Calculated properties

Crystal	Space group	Method	Remark	Magnetic moment per atom [μB/atom]
IrMnMoGe	#216	r²SCAN	doubtful	0.5
CrHf₄N₄	#87	PBEsol+SOC	-	0.0
VMoHfTe₆	#156	optB88-vdW	-	0.1
Pt₄CoNi₃	#12	optPBE-vdW	-	0.6